First-principles data

When orthorhombic intermetallic TiIrCu in Cmcm is calculated with PET-OMAD-S (machine-learned potential), the atomic volume is 14 Å³/atom. We ran TPSS on tetragonal intermetallic CuGaAl in P4/nmm and found that its atomic volume is 16 Å³/atom.